First-principles data

neutral Be atom interacting with a neutral C atom in vacuum, lowest-energy electronic solution found, head-on encounter, energy as E_CM by scalar-relativistic Hartree-Fock (remark: not checked against measurements) -> distance of closest approach (at 1000 eV) 0.1588 Å, distance of closest approach (at 3000 eV) 0.0755 Å
neutral F atom interacting with a neutral Ni atom in vacuum, lowest-energy electronic solution found, head-on encounter, energy as E_CM by scalar-relativistic PBE0 (remark: not checked against measurements) -> distance of closest approach (at 1 eV) 1.298 Å, distance of closest approach (at 3 eV) 1.251 Å, distance of closest approach (at 10 eV) 1.144 Å, distance of closest approach (at 30 eV) 0.990 Å, distance of closest approach (at 100 eV) 0.771 Å, distance of closest approach (at 300 eV) 0.572 Å
neutral Rb atom interacting with a neutral Ru atom in vacuum, lowest-energy electronic solution found, head-on encounter, energy as E_CM by scalar-relativistic PBE0 (remark: not checked against measurements) -> distance of closest approach (at 1000 eV) 0.654 Å, distance of closest approach (at 3000 eV) 0.4667 Å
neutral Co atom interacting with a neutral Au atom in vacuum, lowest-energy electronic solution found, head-on encounter, energy as E_CM by scalar-relativistic PBE0 (remark: not checked against measurements) -> distance of closest approach (at 1000 eV) 0.654 Å, distance of closest approach (at 3000 eV) 0.4782 Å
neutral Cr atom interacting with a neutral Ag atom in vacuum, lowest-energy electronic solution found, head-on encounter, energy as E_CM by scalar-relativistic MP2 (remark: not checked against measurements; less sure, as one determinant describes the pair poorly) -> distance of closest approach (at 1 eV) 1.953 Å, distance of closest approach (at 3 eV) 1.823 Å
neutral Lu atom interacting with a neutral Au atom in vacuum, lowest-energy electronic solution found, head-on encounter, energy as E_CM by scalar-relativistic ωB97M-V (remark: not checked against measurements) -> distance of closest approach (at 1 eV) 1.963 Å, distance of closest approach (at 3 eV) 1.880 Å, distance of closest approach (at 10 eV) 1.708 Å, distance of closest approach (at 30 eV) 1.492 Å, distance of closest approach (at 100 eV) 1.226 Å, distance of closest approach (at 300 eV) 0.994 Å
neutral He atom interacting with a neutral Lu atom in vacuum, lowest-energy electronic solution found, head-on encounter, energy as E_CM by scalar-relativistic LDA (remark: not checked against measurements) -> distance of closest approach (at 1000 eV) 0.2939 Å, distance of closest approach (at 3000 eV) 0.1811 Å
neutral In atom interacting with a neutral Au atom in vacuum, lowest-energy electronic solution found, head-on encounter, energy as E_CM by scalar-relativistic PBE0 (remark: not checked against measurements) -> distance of closest approach (at 1000 eV) 0.758 Å, distance of closest approach (at 3000 eV) 0.558 Å
neutral N atom interacting with a neutral I atom in vacuum, lowest-energy electronic solution found, head-on encounter, energy as E_CM by scalar-relativistic MP2 (remark: not checked against measurements) -> distance of closest approach (at 1000 eV) 0.4586 Å, distance of closest approach (at 3000 eV) 0.2924 Å
an isolated pair of neutral Al and Br atoms, lowest electronic state found, head-on collision, by centre-of-mass energy by scalar-relativistic ωB97M-V (remark: not checked against measurements) -> distance of closest approach (at 1 eV) 1.671 Å, distance of closest approach (at 3 eV) 1.610 Å, distance of closest approach (at 10 eV) 1.466 Å, distance of closest approach (at 30 eV) 1.254 Å, distance of closest approach (at 100 eV) 0.955 Å, distance of closest approach (at 300 eV) 0.710 Å
an isolated pair of neutral Mo and Ag atoms, lowest electronic state found, head-on collision, by centre-of-mass energy by scalar-relativistic r²SCAN (remark: not checked against measurements) -> distance of closest approach (at 1 eV) 2.061 Å, distance of closest approach (at 3 eV) 1.925 Å, distance of closest approach (at 10 eV) 1.696 Å, distance of closest approach (at 30 eV) 1.446 Å, distance of closest approach (at 100 eV) 1.160 Å, distance of closest approach (at 300 eV) 0.922 Å
an isolated pair of neutral Ar and Bi atoms, lowest electronic state found, head-on collision, by centre-of-mass energy by scalar-relativistic r²SCAN (remark: not checked against measurements) -> distance of closest approach (at 300 eV) 0.892 Å, distance of closest approach (at 1000 eV) 0.638 Å, distance of closest approach (at 3000 eV) 0.4446 Å
neutral B atom interacting with a neutral Ca atom in vacuum, lowest-energy electronic solution found, head-on encounter, energy as E_CM by scalar-relativistic CCSD(T) (remark: not checked against measurements) -> distance of closest approach (at 1 eV) 1.872 Å, distance of closest approach (at 3 eV) 1.660 Å, distance of closest approach (at 10 eV) 1.267 Å, distance of closest approach (at 30 eV) 0.979 Å, distance of closest approach (at 100 eV) 0.727 Å, distance of closest approach (at 300 eV) 0.4947 Å
neutral Cl atom interacting with a neutral Cr atom in vacuum, lowest-energy electronic solution found, head-on encounter, energy as E_CM by scalar-relativistic Hartree-Fock (remark: not checked against measurements) -> distance of closest approach (at 1000 eV) 0.4721 Å, distance of closest approach (at 3000 eV) 0.3116 Å
an isolated pair of neutral Si and Pd atoms, lowest electronic state found, head-on collision, by centre-of-mass energy by scalar-relativistic r²SCAN (remark: not checked against measurements) -> distance of closest approach (at 1000 eV) 0.531 Å, distance of closest approach (at 3000 eV) 0.361 Å
neutral Li atom interacting with a neutral Kr atom in vacuum, lowest-energy electronic solution found, head-on encounter, energy as E_CM by scalar-relativistic CCSD(T) (remark: not checked against measurements) -> distance of closest approach (at 1000 eV) 0.2913 Å, distance of closest approach (at 3000 eV) 0.1701 Å
neutral Cr atom interacting with a neutral Ba atom in vacuum, lowest-energy electronic solution found, head-on encounter, energy as E_CM by scalar-relativistic r²SCAN (remark: not checked against measurements) -> distance of closest approach (at 1 eV) 2.151 Å, distance of closest approach (at 3 eV) 1.919 Å, distance of closest approach (at 10 eV) 1.642 Å, distance of closest approach (at 30 eV) 1.389 Å, distance of closest approach (at 100 eV) 1.105 Å, distance of closest approach (at 300 eV) 0.863 Å
neutral S atom interacting with a neutral Mo atom in vacuum, lowest-energy electronic solution found, head-on encounter, energy as E_CM by scalar-relativistic PBE0 (remark: not checked against measurements) -> distance of closest approach (at 1000 eV) 0.538 Å, distance of closest approach (at 3000 eV) 0.3667 Å
neutral Ar atom interacting with a neutral Br atom in vacuum, lowest-energy electronic solution found, head-on encounter, energy as E_CM by scalar-relativistic LDA (remark: not checked against measurements) -> distance of closest approach (at 1 eV) 2.183 Å, distance of closest approach (at 3 eV) 1.956 Å, distance of closest approach (at 10 eV) 1.651 Å, distance of closest approach (at 30 eV) 1.344 Å, distance of closest approach (at 100 eV) 1.047 Å, distance of closest approach (at 300 eV) 0.776 Å
neutral Kr atom interacting with a neutral I atom in vacuum, lowest-energy electronic solution found, head-on encounter, energy as E_CM by scalar-relativistic MP2 (remark: not checked against measurements) -> distance of closest approach (at 1 eV) 2.601 Å, distance of closest approach (at 3 eV) 2.291 Å, distance of closest approach (at 10 eV) 1.930 Å, distance of closest approach (at 30 eV) 1.589 Å, distance of closest approach (at 100 eV) 1.245 Å, distance of closest approach (at 300 eV) 0.952 Å
an isolated pair of neutral Be and Os atoms, lowest electronic state found, head-on collision, by centre-of-mass energy by scalar-relativistic ωB97M-V (remark: not checked against measurements; lacks spin-orbit coupling, which matters here) -> distance of closest approach (at 1 eV) 1.535 Å, distance of closest approach (at 3 eV) 1.439 Å, distance of closest approach (at 10 eV) 1.260 Å, distance of closest approach (at 30 eV) 1.034 Å, distance of closest approach (at 100 eV) 0.789 Å
neutral Cr atom interacting with a neutral Nb atom in vacuum, lowest-energy electronic solution found, head-on encounter, energy as E_CM by scalar-relativistic PBE0 (remark: not checked against measurements) -> distance of closest approach (at 1000 eV) 0.585 Å, distance of closest approach (at 3000 eV) 0.4046 Å
neutral Zn atom interacting with a neutral Nb atom in vacuum, lowest-energy electronic solution found, head-on encounter, energy as E_CM by scalar-relativistic r²SCAN (remark: not checked against measurements) -> distance of closest approach (at 1000 eV) 0.608 Å, distance of closest approach (at 3000 eV) 0.4299 Å
neutral K atom interacting with a neutral Ca atom in vacuum, lowest-energy electronic solution found, head-on encounter, energy as E_CM by scalar-relativistic Hartree-Fock (remark: not checked against measurements) -> distance of closest approach (at 1000 eV) 0.4751 Å, distance of closest approach (at 3000 eV) 0.3084 Å